GaAlCO (P3m1) (+1.2% uniaxial deformation along [0001]) was studied in MACE-MPA-0 (machine-learned potential) (remark: doubtful: it relaxed to a cell whose proportions differ from the given one's by over 8%), where its strain energy per atom equals 0.305 meV/atom and its uniaxial tensile stress (negative in compression) equals 0.628 GPa. Within PET-OMAD-S (machine-learned potential), Cs2AgSbCl6 double perovskite (sheared by +5.4% between the [110] and [001] axes) is found to have a strain energy per atom of 2.335 meV/atom and a shear stress of 0.471 GPa. Within MACE-MPA-0 (machine-learned potential), Mg3ZnO4 (Pmmm) (sheared by +1.12% between the [001] and [100] axes) is found to have a strain energy per atom of 0.260 meV/atom and a shear stress of 0.760 GPa. Within Tersoff (force field), SiO2 (P6322) (biaxially strained by +0.75% in the (11-20) plane) is found to have a strain energy per atom of -1.370 meV/atom and an avg. in-plane stress (+ = tension) of 1.752 GPa. Within SevenNet-0 (machine-learned potential), a sheet of NbWS2Se2 (+1.5% biaxial strain in its plane) is found to have a strain energy per atom of 5.184 meV/atom and a mean in-plane 2D stress (positive = tensile) of 1.681 N/m. InGa2P3 (I-4m2) (biaxially strained by +1.5% in the (110) plane) was studied in PET-OMat-S (machine-learned potential), where its strain energy per atom equals 3.513 meV/atom and its avg. in-plane stress (+ = tension) equals 1.612 GPa. Ba4PbSn5O15 (P4/mmm) (sheared by +6.75% between the [100] and [001] axes) was studied in PET-OMat-S+D3(BJ) (machine-learned potential), where its strain energy per atom equals 17.96 meV/atom and its shear stress equals 6.020 GPa. Within SevenNet-0 (machine-learned potential), ZrTiGeSi3 (C2) ((001) biaxial strain, ε_∥ = +2%, ε_⊥ = 0) is found to have a strain energy per atom of 10.75 meV/atom and an avg. in-plane stress (+ = tension) of 5.101 GPa. Within MACE-MPA-0+D3(BJ) (machine-learned potential), B20 RuGe (biaxially strained by +0.75% in the (001) plane) is found to have a strain energy per atom of 1.364 meV/atom and an avg. in-plane stress (+ = tension) of 2.025 GPa. PtNiGeSi (Pmn21) (+2.4% biaxial strain in the (100) plane, other dimensions held) was studied in DFT (LDA), where its strain energy per atom equals 17.62 meV/atom and its avg. in-plane stress (+ = tension) equals 8.010 GPa. Within Buckingham (force field), TiO2 (P3221) (biaxially strained by +2.4% in the (11-20) plane) is found to have a strain energy per atom of 4.836 meV/atom and an avg. in-plane stress (+ = tension) of 1.575 GPa. Within MACE-MPA-0 (machine-learned potential), Pd4AuAgSn4 (Pm) (sheared by +1.5% between the [100] and [010] axes) is found to have a strain energy per atom of 0.238 meV/atom and a shear stress of 0.255 GPa. Cd6HgTe7 (R3m) (+3% uniaxial strain along [0001]) was studied in DFT-PBE, where its strain energy per atom equals 4.784 meV/atom and its uniaxial tensile stress (negative in compression) equals 1.433 GPa. ScGa2AlO6 (Cm) (biaxially strained by -1.5% in the (100) plane) was studied in MACE-MPA-0 (machine-learned potential), where its strain energy per atom equals 3.403 meV/atom and its avg. in-plane stress (+ = tension) equals -3.417 GPa. HfZrSi2O8 (I-4m2) (+3% uniaxial strain along [001]) was studied in PET-OMat-S+D3(BJ) (machine-learned potential), where its strain energy per atom equals 10.48 meV/atom and its uniaxial tensile stress (negative in compression) equals 9.915 GPa. Within MACE-MPA-0 (machine-learned potential), MgTiCo6C2 (P4/mmm) (+2% uniaxial strain along [100], other dimensions held) is found to have a strain energy per atom of 4.490 meV/atom and a uniaxial tensile stress (negative in compression) of 6.630 GPa. CdAs2 (I4122) (biaxially strained by +1% in the (001) plane) was studied in PBEsol+D3(BJ), where its strain energy per atom equals 0.833 meV/atom and its avg. in-plane stress (+ = tension) equals 0.622 GPa. perovskite NaZnF3 (biaxially strained by -1.5% in the (001) plane) was studied in DFT-PBEsol, where its strain energy per atom equals 2.594 meV/atom and its avg. in-plane stress (+ = tension) equals -2.002 GPa. MnGeO3 ilmenite (biaxially strained by +1.6% in the (0001) plane) was studied in rigid-ion Morse (force field), where its strain energy per atom equals 6.987 meV/atom and its avg. in-plane stress (+ = tension) equals 6.515 GPa. Within CHGNet 0.3.0 (machine-learned potential), TiMo5 (P4/mmm) (+2% uniaxial deformation along [100]) is found to have a strain energy per atom of 2.726 meV/atom and a uniaxial tensile stress (negative in compression) of 2.761 GPa. Within DFT-PBEsol, Ge5SiN8 (F-43m) ((001) biaxial strain, ε_∥ = -3%, ε_⊥ = 0) (remark: doubtful) is found to have a strain energy per atom of 34.52 meV/atom. Within DFT-PBEsol, MgCuP (Pnma) (sheared by +4.5% between the [100] and [001] axes) is found to have a strain energy per atom of 5.371 meV/atom and a shear stress of 2.633 GPa. TaSiC2 (P3m1) ((0001) biaxial strain, ε_∥ = -1.5%, ε_⊥ = 0) was studied in PET-OMat-S (machine-learned potential), where its strain energy per atom equals 7.780 meV/atom and its avg. in-plane stress (+ = tension) equals -7.056 GPa. Si2GeSn (P-4m2) (+1.2% biaxial strain in the (001) plane) was studied in DFT (LDA), where its strain energy per atom equals 2.461 meV/atom and its avg. in-plane stress (+ = tension) equals 1.442 GPa.